According to DFT-HSE06, O vacancy with added F near the amorphous Al₂O₃/amorphous InGaZnO₄ interface (d_int = 1.5 Å (in a-InGaZnO₄, from interface #1)) (remark: one site in one model; a nearby site is lower; a lower state of another sort isn't counted; a lower structure may be missing; includes a wider rearrangement of the stack; not checked against measurements) has an Eb (positive if bound) vs. interstitial F 6.3 Å into amorphous InGaZnO₄, EF at the conduction band minimum of amorphous InGaZnO₄ of 2.09 eV.